DFT results

Formula	Space group	Case	Theory	Remark	Result	lab value
Hf2TiC2N	I4mm	neutral hafnium vacancy (V_{Hf}) (next to 5 C and 1 N), supercell of 30 atoms	GGA-PBEsol	-	electronic density of states near the Fermi level (within about 0.4 eV) 0.267 states/eV per atom	-
TiHfPb2O6	I4mm	indium at the lead position (In_{Pb}), 1 out of 8	GGA-PBE	-	net spin magnetic moment per cell 1 μB; maximum spin magnetic moment on a single atom 0.179 μB	-
Co3Pd	Pmm2	In substituting for Pd, 1 in 8	r²SCAN	doubtful: it includes the strain energy of another functional's geometry	substitutional energy 0.7 eV	-
Ta2LiKO6	R3	neutral potassium interstitial (K_{i}), 30-atom cell, chemical potentials of the pure elements	GGA-PBEsol	-	E_form -0.3 eV	-
dhcp aluminum	-	neutral monovacancy (V_{Al}) (site 1 of 2), supercell of 36 atoms	r²SCAN	-	average outward displacement of the defect's nearest neighbors -0.029 Å; maximum host-atom displacement 0.035 Å	-
W2NbTaC4	P3m1	antimony at the niobium position (Sb_{Nb}), 1 out of 4	GGA-PBE	doubtful: it includes the strain energy of another functional's geometry	substitutional energy 6.9 eV	-
Lu2Se3	Immm	(010) surface, 11.0 Å film	r²SCAN	-	E_vac − E_VBM 5.8 eV	-
gallium arsenide	-	(110) surface, 4.0 Å thick film	r²SCAN	-	electron affinity 3.6 eV	electron affinity = 4.07 eV (single crystal, (110) face, photoelectric threshold minus gap)
D03 Mn3Ge	-	(110) surface, 8.0 Å thick film	GGA-PBE	doubtful	net spin moment 0.9 μ_B/atom	-
ordered Mg0.5Zn0.5O	P4/mmm	(110) surface, 10.6 Å thick film	GGA-PBEsol	-	specific surface energy 0.9 J m-2	-
magnesium bromide	-	sheet	GGA-PBEsol	-	electron affinity 2.2 eV	-
ordered GaP0.5Sb0.5	P3m1	(11-20) surface, 4.1 Å thick film	PBE+D3	-	electron affinity 3.8 eV	-